First-principles data

formula  space group  method  result  lab value
Ba<sub>2</sub>SiSb<sub>4</sub>  C2/m, no. 12  Boltzmann equation in r²SCAN  Wigner coherence term as a fraction of the total lattice thermal conductivity at room temperature (r2SCAN, Boltzmann transport) 8.35 %; average phonon linewidth-to-frequency ratio at room temperature from the Boltzmann transport equation with r2SCAN 1.90 %  -
KNa<sub>3</sub>InGa<sub>3</sub>BiSb<sub>15</sub>  Pm, no. 6  Boltzmann equation in r²SCAN+rVV10  Wigner coherence term as a fraction of the total lattice thermal conductivity at room temperature (r2SCAN, Boltzmann transport) 17.00 %; κ<sub>ph</sub> anisotropy ratio (max/min, 300 K, r2SCAN-BTE) 3.85; average phonon linewidth-to-frequency ratio at room temperature from the Boltzmann transport equation with r2SCAN 4.00 %; BTE-calculated mean phonon thermal conductivity κ<sub>ph</sub> at room temperature using the r²SCAN functional 0.69 W m-1 K-1  -
HfSnO<sub>4</sub>  P2<sub>1</sub>2<sub>1</sub>2, no. 18  Boltzmann equation in r²SCAN  Wigner coherence term as a fraction of the total lattice thermal conductivity at room temperature (r2SCAN, Boltzmann transport) 2.01 %; κ<sub>ph</sub> anisotropy ratio (max/min, 300 K, r2SCAN-BTE) 1.68; lattice thermal conductivity along the least conductive direction at room temperature (BTE, r2SCAN) 9.10 W m-1 K-1; average phonon linewidth-to-frequency ratio at room temperature from the Boltzmann transport equation with r2SCAN 1.11 %; BTE-calculated mean phonon thermal conductivity κ<sub>ph</sub> at room temperature using the r²SCAN functional 13.00 W m-1 K-1; isotropically averaged lattice contribution to the thermal conductivity for a crystallite size of 20 nm at room temperature (DFT, r2SCAN) 4.6 W m-1 K-1  -
AlSiCN  Pmn21  Boltzmann equation in r²SCAN  Wigner coherence term as a fraction of the total lattice thermal conductivity at room temperature (r2SCAN, Boltzmann transport) 0.66 %; κ<sub>ph</sub> anisotropy ratio (max/min, 300 K, r2SCAN-BTE) 1.47; r2SCAN phonon thermal conductivity κ<sub>ph</sub> in the direction of poorest heat conduction at room temperature 202.4 W m-1 K-1; average phonon linewidth-to-frequency ratio at room temperature from the Boltzmann transport equation with r2SCAN 0.17 %; BTE-calculated mean phonon thermal conductivity κ<sub>ph</sub> at room temperature using the r²SCAN functional 250.28 W m-1 K-1  -
Cu<sub>3</sub>VSeS<sub>3</sub>  Pmn2<sub>1</sub>, no. 31  Boltzmann equation in r²SCAN+rVV10  Wigner coherence term as a fraction of the total lattice thermal conductivity at room temperature (r2SCAN, Boltzmann transport) 3.05 %; κ<sub>ph</sub> anisotropy ratio (max/min, 300 K, r2SCAN-BTE) 1.33; lattice thermal conductivity along the least conductive direction at room temperature (BTE, r2SCAN) 2.91 W m-1 K-1; average phonon linewidth-to-frequency ratio at room temperature from the Boltzmann transport equation with r2SCAN 2.33 %; BTE-calculated mean phonon thermal conductivity κ<sub>ph</sub> at room temperature using the r²SCAN functional 3.27 W m-1 K-1; average lattice thermal conductivity at room temperature for a grain size of 50 nm (r2SCAN+rVV10) 1.4 W m-1 K-1  -
ZnPbP<sub>8</sub>  P2<sub>1</sub>/m, no. 11  Boltzmann equation in r²SCAN  Wigner coherence term as a fraction of the total lattice thermal conductivity at room temperature (r2SCAN, Boltzmann transport) 3.60 %; κ<sub>ph</sub> anisotropy ratio (max/min, 300 K, r2SCAN-BTE) 2.71; lattice thermal conductivity along the least conductive direction at room temperature (BTE, r2SCAN) 2.33 W m-1 K-1; average phonon linewidth-to-frequency ratio at room temperature from the Boltzmann transport equation with r2SCAN 1.33 %; BTE-calculated mean phonon thermal conductivity κ<sub>ph</sub> at room temperature using the r²SCAN functional 4.24 W m-1 K-1  -
BiScTeO<sub>6</sub>  P-31c, no. 163  Boltzmann equation in r²SCAN  Wigner coherence term as a fraction of the total lattice thermal conductivity at room temperature (r2SCAN, Boltzmann transport) 11.11 %; κ<sub>ph</sub> anisotropy ratio (max/min, 300 K, r2SCAN-BTE) 1.10; r2SCAN phonon thermal conductivity κ<sub>ph</sub> in the direction of poorest heat conduction at room temperature 3.30 W m-1 K-1; average phonon linewidth-to-frequency ratio at room temperature from the Boltzmann transport equation with r2SCAN 1.86 %; BTE-calculated mean phonon thermal conductivity κ<sub>ph</sub> at room temperature using the r²SCAN functional 3.50 W m-1 K-1  -
Cu2ZnSiTeS3  Cm  Boltzmann equation in r²SCAN  Wigner coherence term as a fraction of the total lattice thermal conductivity at room temperature (r2SCAN, Boltzmann transport) 1.70 %; κ<sub>ph</sub> anisotropy ratio (max/min, 300 K, r2SCAN-BTE) 1.27; lattice thermal conductivity along the least conductive direction at room temperature (BTE, r2SCAN) 5.11 W m-1 K-1; average phonon linewidth-to-frequency ratio at room temperature from the Boltzmann transport equation with r2SCAN 2.92 %; BTE-calculated mean phonon thermal conductivity κ<sub>ph</sub> at room temperature using the r²SCAN functional 5.65 W m-1 K-1  -
Cs<sub>6</sub>K<sub>4</sub>Pd<sub>3</sub>Pt<sub>2</sub>C<sub>10</sub>  C2/m, no. 12  Boltzmann equation in r²SCAN  Wigner coherence term as a fraction of the total lattice thermal conductivity at room temperature (r2SCAN, Boltzmann transport) 20.00 %; κ<sub>ph</sub> anisotropy ratio (max/min, 300 K, r2SCAN-BTE) 9.88; lattice thermal conductivity along the least conductive direction at room temperature (BTE, r2SCAN) 0.68 W m-1 K-1; average phonon linewidth-to-frequency ratio at room temperature from the Boltzmann transport equation with r2SCAN 4.12 %; mean phonon thermal conductivity at room temperature calculated with the r2SCAN functional 2.7 W m-1 K-1  -
C  Immm, no. 71  Boltzmann equation in r²SCAN+rVV10  Wigner coherence term as a fraction of the total lattice thermal conductivity at room temperature (r2SCAN, Boltzmann transport) 0.20 %; average phonon linewidth-to-frequency ratio at room temperature from the Boltzmann transport equation with r2SCAN 0.13 %; BTE-calculated mean phonon thermal conductivity κ<sub>ph</sub> at room temperature using the r²SCAN functional 87.51 W m-1 K-1  C (diamond, Fd-3m): thermal conductivity = 2000 W/(m K) (293 K)
Cu2GeO3  Cm  Boltzmann equation in r²SCAN  Wigner coherence term as a fraction of the total lattice thermal conductivity at room temperature (r2SCAN, Boltzmann transport) 3.79 %; κ<sub>L</sub>,max/κ<sub>L</sub>,min (r2SCAN, 300 K) 1.8; r2SCAN phonon thermal conductivity κ<sub>ph</sub> in the direction of poorest heat conduction at room temperature 5.91 W m-1 K-1; mean fractional phonon linewidth ⟨Γ/ω⟩ at room temperature from r²SCAN 1.7 %; BTE-calculated mean phonon thermal conductivity κ<sub>ph</sub> at room temperature using the r²SCAN functional 7.52 W m-1 K-1  -
LaNbO3(TeO3)  P-1  Boltzmann equation in r²SCAN  Wigner coherence term as a fraction of the total lattice thermal conductivity at room temperature (r2SCAN, Boltzmann transport) 16.41 %; κ<sub>ph</sub> anisotropy ratio (max/min, 300 K, r2SCAN-BTE) 1.78; lattice thermal conductivity along the least conductive direction at room temperature (BTE, r2SCAN) 2.14 W m-1 K-1; average phonon linewidth-to-frequency ratio at room temperature from the Boltzmann transport equation with r2SCAN 2.12 %; mean phonon thermal conductivity at room temperature calculated with the r2SCAN functional 3 W m-1 K-1  -
RaTaNbSe4  Pbcm  Boltzmann equation in r²SCAN  Wigner coherence term as a fraction of the total lattice thermal conductivity at room temperature (r2SCAN, Boltzmann transport) 2.00 %; κ<sub>ph</sub> anisotropy ratio (max/min, 300 K, r2SCAN-BTE) 2.27; lattice thermal conductivity along the least conductive direction at room temperature (BTE, r2SCAN) 1.70 W m-1 K-1; average phonon linewidth-to-frequency ratio at room temperature from the Boltzmann transport equation with r2SCAN 0.80 %; BTE-calculated mean phonon thermal conductivity κ<sub>ph</sub> at room temperature using the r²SCAN functional 2.93 W m-1 K-1  -
yttrium copper zinc arsenide (YCuZnAs2)  P3m1  Boltzmann equation in r²SCAN  Wigner coherence term as a fraction of the total lattice thermal conductivity at room temperature (r2SCAN, Boltzmann transport) 4.78 %; κ<sub>ph</sub> anisotropy ratio (max/min, 300 K, r2SCAN-BTE) 2.77; lattice thermal conductivity along the least conductive direction at room temperature (BTE, r2SCAN) 1.50 W m-1 K-1; average phonon linewidth-to-frequency ratio at room temperature from the Boltzmann transport equation with r2SCAN 3.75 %; mean phonon thermal conductivity at room temperature calculated with the r2SCAN functional 3.26 W m-1 K-1  -
Au<sub>2</sub>SbAsTe<sub>2</sub>  P1, no. 1  Boltzmann equation in r²SCAN+rVV10  Wigner coherence term as a fraction of the total lattice thermal conductivity at room temperature (r2SCAN, Boltzmann transport) 1.00 %; average phonon linewidth-to-frequency ratio at room temperature from the Boltzmann transport equation with r2SCAN 1.10 %  -
orthorhombic GeS  Pnma, no. 62  Boltzmann equation in r²SCAN+rVV10  Wigner coherence term as a fraction of the total lattice thermal conductivity at room temperature (r2SCAN, Boltzmann transport) 3.00 %; κ<sub>ph</sub> anisotropy ratio (max/min, 300 K, r2SCAN-BTE) 5.81; lattice thermal conductivity along the least conductive direction at room temperature (BTE, r2SCAN) 1.90 W m-1 K-1; average phonon linewidth-to-frequency ratio at room temperature from the Boltzmann transport equation with r2SCAN 1.20 %; average κ<sub>lat</sub> (r2SCAN+vdW, 300 K) 5.7 W m-1 K-1  thermal conductivity = 2 W/(m K) (single crystal, 298 K, approximate)
Na<sub>7</sub>BiMg<sub>2</sub>HgTeO<sub>12</sub>  C2, no. 5  Boltzmann equation in r²SCAN  Wigner coherence term as a fraction of the total lattice thermal conductivity at room temperature (r2SCAN, Boltzmann transport) 16.88 %; κ<sub>ph</sub> anisotropy ratio (max/min, 300 K, r2SCAN-BTE) 1.31; lattice thermal conductivity along the least conductive direction at room temperature (BTE, r2SCAN) 2.08 W m-1 K-1; mean fractional phonon linewidth ⟨Γ/ω⟩ at room temperature from r²SCAN 2.5 %; mean phonon thermal conductivity at room temperature calculated with the r2SCAN functional 2.36 W m-1 K-1  -
AgZn2AlTe4  I-42m  Boltzmann equation in r²SCAN+rVV10  Wigner coherence term as a fraction of the total lattice thermal conductivity at room temperature (r2SCAN, Boltzmann transport) 1.99 %; κ<sub>ph</sub> anisotropy ratio (max/min, 300 K, r2SCAN-BTE) 1.15; lattice thermal conductivity along the least conductive direction at room temperature (BTE, r2SCAN) 4.08 W m-1 K-1; average phonon linewidth-to-frequency ratio at room temperature from the Boltzmann transport equation with r2SCAN 1.36 %; BTE-calculated mean phonon thermal conductivity κ<sub>ph</sub> at room temperature using the r²SCAN functional 4.47 W m-1 K-1  -
CaBi<sub>2</sub>O<sub>6</sub>  P-31m, no. 162  Boltzmann equation in r²SCAN  Wigner coherence term as a fraction of the total lattice thermal conductivity at room temperature (r2SCAN, Boltzmann transport) 3.03 %; κ<sub>ph</sub> anisotropy ratio (max/min, 300 K, r2SCAN-BTE) 2.20; r2SCAN phonon thermal conductivity κ<sub>ph</sub> in the direction of poorest heat conduction at room temperature 3.70 W m-1 K-1; average phonon linewidth-to-frequency ratio at room temperature from the Boltzmann transport equation with r2SCAN 1.51 %; BTE-calculated mean phonon thermal conductivity κ<sub>ph</sub> at room temperature using the r²SCAN functional 6.74 W m-1 K-1  -
Sr<sub>6</sub>Sn<sub>2</sub>NF  Fm-3m, no. 225  Boltzmann equation in r²SCAN+rVV10  Wigner coherence term as a fraction of the total lattice thermal conductivity at room temperature (r2SCAN, Boltzmann transport) 9.29 %; κ<sub>ph</sub> anisotropy ratio (max/min, 300 K, r2SCAN-BTE) 1.00; lattice thermal conductivity along the least conductive direction at room temperature (BTE, r2SCAN) 1.72 W m-1 K-1; average phonon linewidth-to-frequency ratio at room temperature from the Boltzmann transport equation with r2SCAN 4.07 %; average κ<sub>lat</sub> (r2SCAN+vdW, 300 K) 1.7 W m-1 K-1  -
Ba<sub>4</sub>PdAs<sub>2</sub>  Cc, no. 9  Boltzmann equation in r²SCAN+rVV10  Wigner coherence term as a fraction of the total lattice thermal conductivity at room temperature (r2SCAN, Boltzmann transport) 17.79 %; κ<sub>ph</sub> anisotropy ratio (max/min, 300 K, r2SCAN-BTE) 1.11; lattice thermal conductivity along the least conductive direction at room temperature (BTE, r2SCAN) 0.83 W m-1 K-1; average phonon linewidth-to-frequency ratio at room temperature from the Boltzmann transport equation with r2SCAN 2.45 %; BTE-calculated mean phonon thermal conductivity κ<sub>ph</sub> at room temperature using the r²SCAN functional 0.87 W m-1 K-1  -
In2AlSb3  I-4m2  Boltzmann equation in r²SCAN+rVV10  Wigner coherence term as a fraction of the total lattice thermal conductivity at room temperature (r2SCAN, Boltzmann transport) 1.00 %; κ<sub>ph</sub> anisotropy ratio (max/min, 300 K, r2SCAN-BTE) 1.72; lattice thermal conductivity along the least conductive direction at room temperature (BTE, r2SCAN) 7.91 W m-1 K-1; average phonon linewidth-to-frequency ratio at room temperature from the Boltzmann transport equation with r2SCAN 0.80 %; average κ<sub>lat</sub> (r2SCAN+vdW, 300 K) 11.69 W m-1 K-1  -
Cs<sub>2</sub>Se<sub>2</sub>S  Pmc2<sub>1</sub>, no. 26  Boltzmann equation in r²SCAN  Wigner coherence term as a fraction of the total lattice thermal conductivity at room temperature (r2SCAN, Boltzmann transport) 28.00 %; κ<sub>ph</sub> anisotropy ratio (max/min, 300 K, r2SCAN-BTE) 1.21; lattice thermal conductivity along the least conductive direction at room temperature (BTE, r2SCAN) 0.34 W m-1 K-1; average phonon linewidth-to-frequency ratio at room temperature from the Boltzmann transport equation with r2SCAN 6.80 %; mean phonon thermal conductivity at room temperature calculated with the r2SCAN functional 0.38 W m-1 K-1  -
Sn<sub>5</sub>O<sub>6</sub>  P2<sub>1</sub>/c, no. 14  Boltzmann equation in r²SCAN+rVV10  Wigner coherence term as a fraction of the total lattice thermal conductivity at room temperature (r2SCAN, Boltzmann transport) 4.51 %; κ<sub>ph</sub> anisotropy ratio (max/min, 300 K, r2SCAN-BTE) 4.24; lowest directional κ<sub>L</sub> at room temperature (r2SCAN+vdW) 1.51 W m-1 K-1; mean phonon Γ/ω (r2SCAN+vdW, 300 K) 1.5 %; BTE-calculated mean phonon thermal conductivity κ<sub>ph</sub> at room temperature using the r²SCAN functional 4.24 W m-1 K-1  -